Computed values

[DFT-r2SCAN] YBiO2I2, Br_I defect (next to 1 Bi, 4 I, 4 O and 4 Y) in a sheet, site fraction 1/8: lattice constant a = 3.956 Å, height between the outermost atoms = 6.122 Å, mean distance from the doped site to its 13 nearest neighbours = 3.539 Å, change in area per atom = -0.714 %
[DFT (LDA)] Ni9Sn2Sb in I4/mmm, neutral V_Sn defect, cell size N_atoms = 48: density of states within about 0.4 eV of the Fermi level = 1.015 states/eV per atom